Calculated properties

We ran PBEsol on the Al_Pt defect in vacancy-ordered double perovskite PtCs2I6 (1-in-4 replacement) (remark: doubtful) and found that its total spin magnetic moment of the cell is 0.418 Bohr magnetons and its highest spin magnetic moment among all atomic sites is 0.024 Bohr magnetons.
When the F_O defect in CuLi2O2 (Immm) (25% F-doped) is calculated with PBEsol+D3(BJ), the total spin magnetic moment of the cell is 1 Bohr magnetons and the highest spin magnetic moment among all atomic sites is 0.325 Bohr magnetons.
When the P_O defect in anatase-type ZrO2 (I4_1/amd) (1-in-20 replacement) is calculated with vdW-DF, the total spin magnetic moment of the cell is 1 Bohr magnetons and the highest spin magnetic moment among all atomic sites is 0.707 Bohr magnetons.
When the Hg_B defect (site 2 of 2) in AlB3N4 (P-4m2) (16.7% Hg-doped) is calculated with LAK (remark: doubtful: the moment doesn't fit the electron count, so bands are partly filled on this k-mesh), the total spin magnetic moment of the cell is 0.713 Bohr magnetons and the highest spin magnetic moment among all atomic sites is 0.123 Bohr magnetons.
When C substituting for N (4-fold site) in AlBN2 (Pm) (1 in 16) is calculated with MS2, the total spin magnetic moment of the cell is 1 Bohr magnetons and the highest spin magnetic moment among all atomic sites is 0.317 Bohr magnetons.
We ran r2SCAN on the V_N⁰ defect (next to 2 Al, 2 In and 2 Sc) in ordered Sc0.4In0.2Al0.4N (Cm) (30 atoms per supercell) (remark: doubtful: the moment doesn't fit the electron count, so bands are partly filled on this k-mesh) and found that its total spin magnetic moment of the cell is 0.625 Bohr magnetons and its highest spin magnetic moment among all atomic sites is 0.049 Bohr magnetons.
When a neutral Si vacancy in willemite-II Si3N4 (I-43d) (28-atom cell) is calculated with rSCAN, the total spin magnetic moment of the cell is 4 Bohr magnetons and the highest spin magnetic moment among all atomic sites is 0.266 Bohr magnetons.
We ran WC on the V_Ca⁰ defect in fluorite CaF2 (24 atoms per supercell) and found that its total spin magnetic moment of the cell is 2 Bohr magnetons and its highest spin magnetic moment among all atomic sites is 0.191 Bohr magnetons.
When the Cd_In defect (site 2 of 3) in ordered In0.75Ga0.25Te (P3m1) (8.33% Cd-doped) is calculated with r2SCAN+D3(BJ) (remark: doubtful: the moment doesn't fit the electron count, so bands are partly filled on this k-mesh), the total spin magnetic moment of the cell is 0.557 Bohr magnetons and the highest spin magnetic moment among all atomic sites is 0.022 Bohr magnetons.
We ran PBE on the V_O⁰ defect (next to 2 Al) in NbAlPb2O6 (P4/mmm) (30 atoms per supercell) (remark: doubtful) and found that its total spin magnetic moment of the cell is 0.372 Bohr magnetons and its highest spin magnetic moment among all atomic sites is 0.018 Bohr magnetons.
When the B_O defect in hausmannite (Mn3O4) (1-in-16 replacement) is calculated with r2SCAN (remark: not the ground state), the total spin magnetic moment of the cell is 49 Bohr magnetons and the highest spin magnetic moment among all atomic sites is 3.976 Bohr magnetons.
When the V_Mg⁰ defect (6-fold site) in TiMg2SiO6 (Cm) (30 atoms per supercell) is calculated with PW91 (remark: doubtful: the moment doesn't fit the electron count, so bands are partly filled on this k-mesh), the total spin magnetic moment of the cell is 0.922 Bohr magnetons and the highest spin magnetic moment among all atomic sites is 0.324 Bohr magnetons.